Simulation summary

When N at the O position complexed with Li in an interstitial position in baddeleyite-type HfO2 (charge +1, spin 1/2, on the O site with 3 Hf at a mean 2.08 Å, about C1 symmetry, nucleus: Hf with 6 O at 2.07 to 2.23 Å, 1 N at 2.15 Å and 1 Li at 2.46 Å, 2.15 Å from the atom with the most spin) is calculated with DFT-HSE06 (remark: this charge is never the stable one; the isotropic part lacks core polarization), the hafnium-177 hyperfine interaction tensor eigenvalue closest to zero is -15.2 MHz, the ¹⁷⁷Hf A-tensor eigenvalue of intermediate magnitude is -16.2 MHz and the ¹⁷⁷Hf principal hyperfine coupling constant (largest in magnitude) is -18.2 MHz.